First-principles data

We ran r2SCAN+U shifted to the HSE06 gap on Zn3MnO4 (I-42m, no. 121) and found that its n_⊥c (λ = 589 nm) is 2.12 and its index of refraction for c-polarized light (589 nm) is 2.19.
We ran DFT (r2SCAN) on YPd6Al (P4/mmm) and found that its V/N is 15.9 Å3/atom.